[mBEEF] Sn₂SiC [P3m1, no. 156], +2% uniaxial strain along [0001], other dimensions held: density of electronic states g(E) within roughly 0.2 eV on either side of the Fermi level = 0.122 states/eV per atom, strain energy Es = 4.033 meV per atom, uniaxial stress (tension positive) = 3.626 GPa
[HISS] Sc-Ag-Cu-In compound ScAgCuIn [F-43m, no. 216], +1% biaxial strain in the (001) plane: density of electronic states g(E) within roughly 0.2 eV on either side of the Fermi level = 0.282 states/eV per atom, avg. Fermi velocity vF = 7.609 10⁵ m/s, strain energy Es = 0.846 meV per atom, average in-plane stress (tensile positive) = 0.723 GPa
[r²SCAN] Er-In-Cu compound ErInCu₄ [F-43m, no. 216]: density of electronic states g(E) within roughly 0.2 eV on either side of the Fermi level = 0.545 states/eV per atom, spin polarization near the Fermi level = -80.79 %, highest spin magnetic moment among all atomic sites = 2.903 μB
[r²SCAN] Sc-Ni-Au compound ScNi₄Au [F-43m, no. 216], +2.4% uniaxial strain along [111]: density of electronic states g(E) within roughly 0.2 eV on either side of the Fermi level = 0.951 states/eV per atom, strain energy Es = 5.169 meV per atom, uniaxial stress (tension positive) = 5.334 GPa
[rev-vdW-DF2] alpha-ThSi2-type LaSi₂ [I4₁/amd, no. 141]: density of electronic states g(E) within roughly 0.2 eV on either side of the Fermi level = 0.450 states/eV per atom
[GGA-PBEsol] AgNbSe3 [Cmcm]: density of electronic states g(E) within roughly 0.2 eV on either side of the Fermi level = 0.145 states/eV per atom, isotropic shear modulus μ (Hill approximation) = 31.48 GPa, Young's modulus (Voigt–Reuss–Hill average) = 83.55 GPa, Poisson's ratio (Voigt–Reuss–Hill average) = 0.327, longitudinal sound speed in the polycrystalline material = 4.151 km s⁻¹, transverse wave speed cT in a polycrystalline solid = 2.105 km s⁻¹
[LAK] Ca-Ag-Cu compound Ca₃Ag₂Cu [Cmmm, no. 65]: density of electronic states g(E) within roughly 0.2 eV on either side of the Fermi level = 0.706 states/eV per atom
[MS2] Cu3Au-type VIr₃, at 9 GPa: density of electronic states g(E) within roughly 0.2 eV on either side of the Fermi level = 0.458 states/eV per atom, avg. Fermi velocity vF = 5.386 10⁵ m/s
[BLYP] Ir-Cu-Ga compound IrCuGa₄ [P4/mmm, no. 123]: density of electronic states g(E) within roughly 0.2 eV on either side of the Fermi level = 0.502 states/eV per atom
[GGA-PBEsol] Ag-Au-Sn compound Ag₃AuSn₂ [P-3m1, no. 164]: density of electronic states g(E) within roughly 0.2 eV on either side of the Fermi level = 0.337 states/eV per atom, free-carrier plasma energy averaged over all directions = 6.770 eV, ħω_p,ab = 6.624 eV, ωp ∥ c = 7.053 eV, (ρλ)_avg over directions = 11.40 10⁻¹⁶ Ω m², basal-plane ρλ = 11.78 10⁻¹⁶ Ω m²
[HSE] Ti-Zr compound TiZr [I4/mmm, no. 139]: density of electronic states g(E) within roughly 0.2 eV on either side of the Fermi level = 1.173 states/eV per atom
[HSE] W-Rh compound WRh₇ [Fm-3m, no. 225]: density of electronic states g(E) within roughly 0.2 eV on either side of the Fermi level = 0.673 states/eV per atom, isotropic shear modulus μ (Hill approximation) = 186.6 GPa, Young's modulus (Voigt–Reuss–Hill average) = 465.8 GPa, C11 = 501.2 GPa, C12 = 212.1 GPa, C44 = 221.3 GPa
[optB86b-vdW] Mg-Rh-Ga compound Mg₃RhGa₂ [Immm, no. 71]: density of electronic states g(E) within roughly 0.2 eV on either side of the Fermi level = 0.457 states/eV per atom
[r2SCAN+SOC] titanium tungsten aluminum carbide TiWAlC [P-3m1, no. 164]: density of electronic states g(E) within roughly 0.2 eV on either side of the Fermi level = 0.328 states/eV per atom
[HSE] Zr-V-Fe compound Zr₂VFe₃ [R-3m, no. 166], at 16 GPa (remark: doubtful): density of electronic states g(E) within roughly 0.2 eV on either side of the Fermi level = 0.463 states/eV per atom, spin polarization near the Fermi level = 22.16 %, highest spin magnetic moment among all atomic sites = 2.630 μB
[GGA-PBEsol] Ni4Ga3Ge [P4/mmm]: density of electronic states g(E) within roughly 0.2 eV on either side of the Fermi level = 0.418 states/eV per atom, isotropic shear modulus μ (Hill approximation) = 42.06 GPa, Young's modulus (Voigt–Reuss–Hill average) = 116.5 GPa, C11 = 203.7 GPa, C12 = 151.0 GPa, C13 = 154.3 GPa
[r2SCAN+D3(BJ)] Hf₃S₂Se₃Te [P3m1, no. 156], -2.4% biaxial strain in the (0001) plane, other dimensions held: density of electronic states g(E) within roughly 0.2 eV on either side of the Fermi level = 0.165 states/eV per atom, strain energy Es = 13.26 meV per atom, average in-plane stress (tensile positive) = -3.495 GPa
[r2SCAN+SOC] magnesium vanadium gallium carbide MgV₄GaC₂ [P-6m2, no. 187]: density of electronic states g(E) within roughly 0.2 eV on either side of the Fermi level = 0.543 states/eV per atom
[LDA (VWN)] HfTiSe₂Te₂ [P2/m, no. 10], +2% uniaxial strain along [010], other dimensions held: density of electronic states g(E) within roughly 0.2 eV on either side of the Fermi level = 0.328 states/eV per atom
[GGA-PBEsol] SrZn₂GeP [I4mm, no. 107]: density of electronic states g(E) within roughly 0.2 eV on either side of the Fermi level = 0.214 states/eV per atom, isotropic shear modulus μ (Hill approximation) = 23.13 GPa, Young's modulus (Voigt–Reuss–Hill average) = 61.20 GPa, C11 = 111.9 GPa, C12 = 30.95 GPa, C13 = 44.43 GPa
[r²SCAN] Ca-Mg-In compound CaMgIn [P4/nmm, no. 129]: density of electronic states g(E) within roughly 0.2 eV on either side of the Fermi level = 0.411 states/eV per atom
[GGA-PBEsol] TaMo4 [I4/m], +2.4% biaxial strain in the (001) plane: density of electronic states g(E) within roughly 0.2 eV on either side of the Fermi level = 0.514 states/eV per atom, strain energy Es = 28.45 meV per atom, average in-plane stress (tensile positive) = 11.46 GPa
[r2SCAN+SOC] HfZr4 [Immm], +2% biaxial strain in the (010) plane, other dimensions held: density of electronic states g(E) within roughly 0.2 eV on either side of the Fermi level = 0.840 states/eV per atom, strain energy Es = 13.32 meV per atom, average in-plane stress (tensile positive) = 4.418 GPa
[WC] titanium nitride Ti₆N [P-31m, no. 162]: density of electronic states g(E) within roughly 0.2 eV on either side of the Fermi level = 0.896 states/eV per atom
[DFT-LDA] Sc-Zn-Al compound Sc₄Zn₃Al [R-3m, no. 166]: density of electronic states g(E) within roughly 0.2 eV on either side of the Fermi level = 0.839 states/eV per atom
[r²SCAN] scandium niobium telluride Sc₄NbTe₄ [C2/m, no. 12]: density of electronic states g(E) within roughly 0.2 eV on either side of the Fermi level = 0.647 states/eV per atom
[r2SCAN+rVV10] Hf2VS3Te3 [P3m1], on the lattice of Hf2NbS3Te3: density of electronic states g(E) within roughly 0.2 eV on either side of the Fermi level = 0.408 states/eV per atom, spin polarization near the Fermi level = 54.86 %, highest spin magnetic moment among all atomic sites = 1.596 μB
[MS0] Mg-Zr-Ru compound MgZrRu₄ [F-43m, no. 216]: density of electronic states g(E) within roughly 0.2 eV on either side of the Fermi level = 1.009 states/eV per atom
[GGA-PBEsol] hafnium tin antimonide Hf₂SnSb₃ [P-4m2, no. 115]: density of electronic states g(E) within roughly 0.2 eV on either side of the Fermi level = 0.348 states/eV per atom, isotropic shear modulus μ (Hill approximation) = 51.24 GPa, Young's modulus (Voigt–Reuss–Hill average) = 130.7 GPa, C11 = 150.3 GPa, C12 = 88.54 GPa, C13 = 48.24 GPa
[r²SCAN] C15 HfNi2 [Fd-3m]: density of electronic states g(E) within roughly 0.2 eV on either side of the Fermi level = 0.562 states/eV per atom, free-carrier plasma energy averaged over all directions = 3.199 eV
[HSE03] Ag3Cu2In [P-6m2]: density of electronic states g(E) within roughly 0.2 eV on either side of the Fermi level = 0.242 states/eV per atom
[WC] Sc2HfAu [P4/mmm], on the lattice of Sc2HfCu: density of electronic states g(E) within roughly 0.2 eV on either side of the Fermi level = 0.973 states/eV per atom, avg. Fermi velocity vF = 3.102 10⁵ m/s